r2SCAN run on MgFe2O4 (space group C2/m, monoclinic) finished: T_MF = 263 K, T_CW = -335 K
r2SCAN run on SrMnO2I (space group Cmcm) finished: T_MF = 209 K, T_CW = -225 K, bandwidth of the spin-wave dispersion = 27 meV, maximum magnon velocity = 11 km/s